DFT results

## hexagonal GaTe [P6_3/mmc]
r²SCAN+D3(BJ) results
remark: doubtful: it includes the strain energy of another functional's geometry
formation energy: -0.42 eV per atom
experiment: GaTe (C2/m): formation enthalpy = -78.8 kJ/mol (298 K, calorimetry)

## ordered Ga0.5Al0.5N [P3m1]
GGA-PBEsol results
formation energy: -1.07 eV per atom

## ordered Cd0.5Zn0.5O [Cm]
r²SCAN results
formation energy: -1.39 eV per atom

## SnGe2SiO8 [Cmm2]
SevenNet-l3i5 (machine-learned potential) results
formation energy: -1.80 eV per atom

## ordered Ge0.5Si0.5O2 [P2_1]
GGA-PBE results
remark: doubtful: it includes the strain energy of another functional's geometry
formation energy: -2.11 eV per atom

## CdCl8MgNa4 [P2/m]
GGA-PBEsol results
formation energy: -1.70 eV per atom

## ordered CdSe0.25Te0.75 [Cm]
GGA-PBE results
formation energy: -0.49 eV per atom

## Td-Te2W, 2D sheet, 1 monolayer
MACE-MPA-0 (machine-learned potential) results
remark: doubtful: it includes the strain energy of another functional's geometry
formation energy: -0.13 eV per atom

## ordered Hf0.5Zr0.5O2 [Pc]
revPBE results
remark: doubtful: it includes the strain energy of another functional's geometry
formation energy: -3.48 eV per atom

## ordered PdGe0.5Si0.5 [P2_1/m]
PET-OMAD-S (machine-learned potential) results
formation energy: -0.57 eV per atom

## MoSSe3W [Pmn2_1]
PET-OMat-S+D3(BJ) (machine-learned potential) results
formation energy: -0.71 eV per atom

## HfTaSe4 [P2/m], sheet, 1 layer
PBE+D3(BJ) results
formation energy: -0.92 eV per atom